{"compound": "amorphous mixed oxide of indium, gallium and zinc in the atomic proportions 2:1:3", "system": "H atom (of a hydroxyl; nearest O at 0.974 and 2.93 Å; its O has Zn at 2.23 Å (which has 4 O), Zn at 2.28 Å (5 O), In at 2.35 Å (6 O), In at 2.44 Å (6 O)) at interstitial H (charge -1; as a hydroxyl; nearest metals Zn at 2.5 Å, Zn at 2.6 Å, In at 2.7 Å, In at 2.9 Å and Zn at 2.9 Å)", "method": "LAK on r²SCAN geometries", "remark": "such values missed their lab check, which had only other elements; a learned potential made the glass; it may ionize in a larger cell; metals trap two of the electrons, and in HSE06 such forms are almost never as stable as charge +1", "quadrupole coupling C_Q of ²H [MHz]": 0.282, "field-gradient asymmetry η": 0.02}
{"compound": "amorphous HfO2 with 6.7 OH per nm²", "system": "reaction [CH3O3S]* + HfCp(NMe2)3 → NMe2* + [CH3O3S]Hf(C5H5)(NMe2)2* (HfCp(NMe2)3 = (cyclopentadienyl)tris(dimethylamido)hafnium) at a full inhibitor layer of methanesulfonic acid (bound by MeSO3H + OH* → CH3SO3* + H2O; 4.2 per nm²), less one molecule per cell,, 1.19 nm² cell", "method": "r²SCAN+rVV10", "remark": "not checked against measurements; one patch of a glass that a learned potential made; the reference layer relaxed to a lower form", "reaction energy (from the separated reactants to the adsorbed products) [eV]": -0.49}